Calculated properties

Task: estimate the B3LYP result for nitrogen replacing oxygen (6-fold site) in ClLaNb$_{2}$O$_{7}$Rb$_{2}$ [P4/mmm] (x_N = 14.3%) (remark: doubtful: the cell's symmetry or starting geometry may have kept it from a lower structure).
Answer: calculated E$_{LUMO}$ − E$_{HOMO}$ 0.000 eV

Q: What does hybrid DFT (HSE06) give for neutral antisite zinc on the titanium sublattice (site 1 of 3) in Ru$_{6}$Ti$_{5}$Zn [Immm] (cell size N$_{atoms}$ = 24)?
A: The density of electronic states g(E) within roughly 0.4 eV on either side of the Fermi level is 0.397 states/eV per atom.

Task: estimate the hybrid DFT (HSE06) result for an InO$_{8}$V$_{2}$Y(100) slab [I$\bar{4}$m2] (10.5 Å thick film).
Answer: electron affinity 4.19 eV

Q: What does hybrid DFT (HSE06) give for Co$_{2}$Nb$_{3}$W [P4/mmm]?
A: The density of electronic states g(E) within roughly 0.4 eV on either side of the Fermi level is 0.443 states/eV per atom, the DOS spin polarization near E$_{F}$ is 30.70 % and the maximum atom-resolved spin moment is 1.902 μB.

Q: What does DFT (r2SCAN) give for zirconium replacing manganese in GaGeMn [P4/nmm] (x_Zr = 25%)?
A: The unit cell dimension a is 4.102 Å, the c-axis lattice parameter is 6.150 Å, the average distance from the dopant site to its 12 nearest neighbors is 2.822 Å and the per-atom volume change ΔV/V$_{0}$ is 8.907 %.

Q: What does DFT (PBEsol) give for Zn substituting for Ga in GaAl3N2P2 [P3m1] (1 in 4)?
A: The substitution energy E$_{sub}$ is 0.21 eV.

Q: What does HSEsol give for a (10-10) film of Li3LaAs2 (about 11 Å thick, with Na for the outermost Li)?
A: The calculated minimum direct band gap is 0.566 eV.

Q: What does hybrid DFT (HSE06) give for Ga$_{2}$SbY [P4/mmm]?
A: The density of electronic states g(E) within roughly 0.4 eV on either side of the Fermi level is 0.301 states/eV per atom.

Task: estimate the DFT (r2SCAN) result for a neutral P vacancy (next to 6 Hf and 3 Ti) in HfTiP [P31m] (27-atom cell).
Answer: mean outward displacement of first-shell atoms from the defect site -0.002 Å and maximum host-atom displacement 0.128 Å

Task: estimate the DFT (PBEsol) result for Ge substituting for As (9-fold site) in SrRh6As4 [P-6m2] (1 in 12).
Answer: density of electronic states g(E) within roughly 0.4 eV on either side of the Fermi level 0.466 states/eV per atom

Q: What does hybrid DFT (HSE06) give for Sn substituting for As in CsZnAs [C2/m] (1 in 12)?
A: The calculated E$_{LUMO}$ − E$_{HOMO}$ is 0.000 eV.

Task: estimate the DFT (PBEsol) result for a neutral Cu vacancy in CuFe2Ge2 [Pmma] (30-atom cell) (remark: doubtful).
Answer: mean outward displacement of first-shell atoms from the defect site -0.038 Å and maximum host-atom displacement 0.091 Å